First-principles data

HfZrO4 (Pc), Sc on Hf's site next to a vacancy of O, on the O site with 2 Hf + 1 Zr neighbours at a mean 2.11 Å, net spin 1 μB at charge +2 and 0 μB at charge +1 | DD-r2SCAN (remark: the host also self-traps holes; from an extrapolated curve; such barriers missed their lab check, and real ones can be far lower) | classical hole capture barrier at charge +1 from the configuration coordinate diagram 0.04 eV | hole capture barrier from Marcus theory (initial charge state +1) 0.04 eV